DFT results

* intermediate of the gas-phase reaction Ru(C2H5)Cp(CO)2 + C6H5OH → Ru(OC6H5)Cp(CO)2 + C2H6, singlet, in which the incoming O or N is bound to a CO's carbon; second reactant: a molecular model of a phenolic hydroxyl; surface modeled: an oxidised carbon mask, or a resist: r²SCAN-D4//ωB97X-D3(BJ) (remark: not checked against measurements) relative enthalpy at 298 K (vs. separated reactants) 73.9 kJ mol⁻¹